rev-vdW-DF2 gives atomic Cl adsorbed on Si-terminated C54-TiSi2(111) precovered with 5.9 I per nm² (1.36 nm² cell) (remark: this method missed its lab check on clean surfaces; the surface itself rearranges; the layer has a lower arrangement that the search missed) an adsorption energy E_ads (negative = bound) of -3.31 eV and a ΔΔE_ads vs. clean surface (positive = weaker binding) of -0.02 eV.
optB88-vdW//rev-vdW-DF2 predicts that HCOOH adsorbed on Ru(10-15) precovered with 2.2 tmm per nm² (1.35 nm² cell, tmm: trimethylenemethane) (remark: the same calculation in rev-vdW-DF2 missed its lab check on clean surfaces; the layer rearranges into a lower form than its reference; an adsorbed state may be short-lived; the search may have missed a lower arrangement of the layer) has an adsorption energy E_ads (negative = bound) of -1.29 eV and a ΔΔE_ads vs. clean surface (positive = weaker binding) of 0.00 eV.
RPBE-D3//r²SCAN+rVV10 gives ZrCl4 on chlorine-treated α-Al2O3(0001) with 5.1/nm² terminal Cl and 5.1/nm² bridging OH (molecular adsorbate, areal density 0.73 nm⁻²) (remark: not checked against measurements) an adsorption energy (negative if bound) of -0.12 eV.
RPBE//rev-vdW-DF2 gives c-CH2CH2CH2CH2CH2CH2CHCH/Ir(100) (remark: the same calculation in rev-vdW-DF2 missed its lab check) an adsorption energy E_ads (negative = bound) of -0.61 eV and a formation energy referenced to gas-phase CH4 and H2 of 7.46 eV.
optB88-vdW//rev-vdW-DF2 predicts that a single I atom bound to the Ni/Si-terminated NiSi(111) slab already bearing 6.9 Cl adatoms per nm² (simulation cell of 1.16 nm² in the surface plane) (remark: the same calculation in rev-vdW-DF2 missed its lab check on clean surfaces) has an adsorption energy E_ads (negative = bound) of -2.14 eV and a ΔΔE_ads vs. clean surface (positive = weaker binding) of 0.66 eV.
optB88-vdW//rev-vdW-DF2 gives Al(CH3CH(CH2)CH3)2(iPr-amd) adsorbed on Al/Cu-terminated θ-CuAl2(101) (iPr-amd: N,N'-diisopropylacetamidinate) (remark: the same calculation in rev-vdW-DF2 missed its lab check) an adsorption energy E_ads (negative = bound) of -1.38 eV and a formation energy taking Al(s), CH4(g), NH3(g) and H2(g) as the reference states of 8.74 eV.
r²SCAN+rVV10//rev-vdW-DF2 predicts that SiH4* on CO-precovered Ni-terminated δ-Ni2Si(100) (cell axes ordered b < a < c, 5.7 CO per nm²) (simulation cell of 1.05 nm² in the surface plane) (remark: the same calculation in rev-vdW-DF2 missed its lab check on clean surfaces; the layer rearranges into a higher form than its reference, and a lower one may exist; it may split as it lands) has an adsorption energy E_ads (negative = bound) of -1.56 eV and a ΔΔE_ads vs. clean surface (positive = weaker binding) of 0.45 eV.
rev-vdW-DF2//r²SCAN+rVV10 gives CO adsorbed on low-quartz SiO2(10-10) with 7.6 vicinal silanols per nm² (molecular adsorbate, areal density 0.76 nm⁻²) (remark: the same calculation in r2SCAN+rVV10 missed its lab check) an adsorption energy (negative if bound) of -0.16 eV.
HSE06-D3//r²SCAN+rVV10 predicts that aniline adsorbed on AlN(10-10), with one OH on each top Al and one H on each top N (coverage 1.08 per nm², intact) (remark: not checked against measurements; the surface is metastable, as it has a lower form) has an adsorption energy (negative if bound) of -0.78 eV.
RPBE//rev-vdW-DF2 gives RuH2(PF3)4 on the CH3CH(CH2)CH3-modified RuAl(100) slab (aluminum termination, initial CH3CH(CH2)CH3 surface density 1.9 per nm²) (simulation cell of 1.61 nm² in the surface plane) (remark: the same calculation in rev-vdW-DF2 missed its lab check on clean surfaces; an adsorbed state may be short-lived) an adsorption energy E_ads (negative = bound) of 0.47 eV.
HSE06-D3//r²SCAN+rVV10 gives PH3 adsorbed on Si(100)-(2×1), with one Br on each dimer atom (coverage 0.85 per nm², intact) (remark: not checked against measurements) an adsorption energy (negative if bound) of -0.21 eV.
r²SCAN+rVV10//rev-vdW-DF2 gives CH3F* on Co/Si-terminated CoSi2(110) (remark: the same calculation in rev-vdW-DF2 missed its lab check) an adsorption energy E_ads (negative = bound) of -0.37 eV and a ΔEf (vs. CH4(g), HF(g), H2(g)) of 0.83 eV.
optB88-vdW//rev-vdW-DF2 gives chd adsorbed on Mo(110) precovered with 10.7 O per nm² (1.12 nm² cell, chd: 1,3-cyclohexadiene) (remark: the same calculation in rev-vdW-DF2 missed its lab check on clean surfaces; the layer rearranges into a higher form than its reference, and a lower one may exist; the layer has a lower arrangement that the search missed) an adsorption energy E_ads (negative = bound) of -1.96 eV and a ΔΔE_ads vs. clean surface (positive = weaker binding) of 0.49 eV.
optB88-vdW//rev-vdW-DF2 gives AlH3(N(CH3)3) adsorbed on Al/Co-terminated CoAl(110) precovered with 14.3 Al per nm² (simulation cell of 0.91 nm² in the surface plane) (remark: the same calculation in rev-vdW-DF2 missed its lab check on clean surfaces) an adsorption energy E_ads (negative = bound) of -1.74 eV.